DFT results

Within r²SCAN+rVV10, a surface Si atom (bonded to 4 Ni and Si, and to C of the adsorbate; 0.1 Å above the adsorbate-free surface's top heavy atom) beside intact adsorbed CF3 on clean NiSi(010) slab (Miller indices referred to the Pnma cell with b shortest) (coverage 0.89 per nm²) (remark: the thin slab distorts; the surface is metastable, as it has a lower form; at best metastable, as a reacted form is lower) is found to have a d_min(Si–Ni) of 2.27 Å, a longest Si–Ni bond of 2.42 Å, a r(Si-Si) of 2.47 Å and a length of the Si-C bond to the adsorbed species of 1.96 Å.